Task: estimate the r2SCAN+rVV10//rev-vdW-DF2 result for cyclo[C(C(C)(CH2))CCHC(CH3)(O)CHCH]* → cyclo[C(C(C)(CH2))CCC(CH3)(O)CHCH]* + H* on Ru(10-11) (remark: not checked against measurements).
Answer: reaction energy with each species adsorbed separately -0.16 eV

Task: estimate the RPBE//rev-vdW-DF2 result for the reaction Mo((CH3)3CN)2(N(CH3)2)2* → Mo((CH3)3CN)2(CH3NCH2)(N(CH3)2)* + H* on Si-terminated tetragonal MoSi2(112) (remark: this method puts whole depositions too far uphill).
Answer: reaction energy with each species adsorbed separately -0.18 eV

Task: estimate the rev-vdW-DF2 result for the reaction Al(CH3)2Cl* → Al(CH3)2* + Cl* on Al-terminated γ-TiAl(110) (remark: this method puts whole depositions too far uphill).
Answer: reaction energy with each species adsorbed separately 0.38 eV

Task: estimate the r2SCAN+rVV10//rev-vdW-DF2 result for cleavage of hydrogen from surface-bound AlH2, with AlH and H both staying adsorbed, on Al3Ti(110) terminated by aluminum (remark: this method puts whole depositions too far uphill).
Answer: reaction energy with each species adsorbed separately 0.04 eV

Task: estimate the r2SCAN+rVV10 result for the reaction SiMe2(NMe2)2 → C6H17N2Si* + H* (by C-H scission; SiMe2(NMe2)2 = bis(dimethylamino)dimethylsilane) on clean TiSi2(001) with the C54 structure (lateral cell area: 1.57 nm²) (remark: not checked against measurements; other bonds change too; the slab has a lower form).
Answer: ΔE, separated reactants → adsorbed products -0.77 eV

Task: estimate the rev-vdW-DF2//r2SCAN+rVV10 result for the reaction PCl3 → PCl2* + Cl* (opening one of the surface's Si-Si bonds) on Si(100)-(2×1):Cl with one Cl per dimer atom (lateral cell area: 1.18 nm²) (remark: not checked against measurements).
Answer: ΔE, separated reactants → adsorbed products 1.07 eV

Q: What does HSE06-D3(BJ)//r2SCAN+rVV10 give for the reaction H* + H* → H2(g) (recombinative desorption) at two neighbouring top atoms (C-H and C-H) on hydrogen-covered 4H-SiC(000-1) (0.98 nm² slab cell) (remark: not checked against measurements; its electronic state is in doubt)?
A: The ΔE(ads. products), pre-desorption reaction energy is 4.31 eV and the E_des of the gaseous product is 0.09 eV.

Q: What does r2SCAN+rVV10//rev-vdW-DF2 give for the reaction Co(CH3CH(CH3)NCHCHNC(CH3)CH3)(iPr-dad)* → Co(iPr-dad)* + CH3CH(CH3)NCHCHNC(CH3)CH3* on Al/Co-terminated CoAl(110) (iPr-dad: 1,4-diisopropyl-1,4-diazabutadiene) (remark: this method puts whole depositions too far uphill; the program warned about an electronic state; the energy of spin polarization is rev-vdW-DF2's; the slab's lower magnetic state isn't used)?
A: The reaction energy with each species adsorbed separately is -0.45 eV.

Q: What does RPBE//rev-vdW-DF2 give for the reaction Ti(cyclo[CCHCHCHCHCH])* → Ti* + cyclo[CCHCHCHCHCH]* on Si-terminated TiSi(210) (axes b < c < a) (remark: this method puts whole depositions too far uphill)?
A: The reaction energy with each species adsorbed separately is 1.75 eV.

Task: estimate the r2SCAN+rVV10//rev-vdW-DF2 result for Cl atom transfer from adsorbed AlH2Cl to the Al-terminated θ-CuAl2(001) surface, leaving AlH2* (remark: this method puts whole depositions too far uphill).
Answer: reaction energy with each species adsorbed separately 0.18 eV

Task: estimate the optB88-vdW//rev-vdW-DF2 result for SiCl2I* ⟶ SiClI* + Cl* at the Ni-terminated (100) facet of δ-phase Ni2Si (lattice constants b < a < c) (remark: not checked against measurements; a bond is so stretched that an adsorbate may be little more than its pieces; an adsorbate has partly split).
Answer: reaction energy with each species adsorbed separately -0.15 eV

Q: What does r2SCAN+rVV10//rev-vdW-DF2 give for CH2CH* dissociation to C2H2* + H* on the CoSi(100) surface exposing both Co and Si (remark: not checked against measurements; the slab's lower magnetic state isn't used)?
A: The reaction energy with each species adsorbed separately is 0.84 eV.

Q: What does RPBE//rev-vdW-DF2 give for the reaction CCH2CHC* + O* → CCHCHC* + OH* on the Ir(211) surface (remark: not checked against measurements)?
A: The reaction energy with each species adsorbed separately is 0.09 eV.

Q: What does ωB97M-V//r2SCAN+rVV10 give for the reaction [CH3O3S]* + Hf(NMe2)4 → NMe2* + [CH3O3S]Hf(NMe2)3* (Hf(NMe2)4 = tetrakis(dimethylamido)hafnium) at a full inhibitor layer of methanesulfonic acid (bound by MeSO3H + OH* → CH3SO3* + H2O; 4.2 per nm²), less one molecule per cell, on amorphous HfO2 film surface with an areal OH density of 6.7/nm² (lateral cell area: 1.19 nm²) (remark: not checked against measurements; in the adsorbed product the ligand only bridges to the surface; one patch of a glass that a learned potential made; the reference layer relaxed to a lower form)?
A: The ΔE, separated reactants → adsorbed products is -0.94 eV.

Q: What does rev-vdW-DF2//r2SCAN+rVV10 give for the etch step *AuCl2 + *Cl → AuCl3(g) (the Au is an adatom, and takes Cl from the terrace) on Au(111) with 3.4 Cl per nm² on its terrace (1.16 nm² cell) (remark: not checked against measurements)?
A: The ΔE_r for forming the separated products is 3.32 eV, the reaction energy with the adsorbed products as the final state is 0.89 eV and the desorption energy (E_des) of the gas-phase product is 2.42 eV.

Q: What does optB88-vdW//rev-vdW-DF2 give for the process MoO(NH2)(a) → Mo(NH)(OH)(a) on a β-Mo2N(001) slab terminated by Mo/N (remark: this method puts whole depositions too far uphill)?
A: The reaction energy with each species adsorbed separately is 0.61 eV.